Simulation summary

orthorhombic CdHg4Se3STe (space group C2221) | GGA-PBEsol | mixing energy relative to CdHg4Se4Te and CdHg4S4Te in the I-4m2 structure: 5.531 meV/atom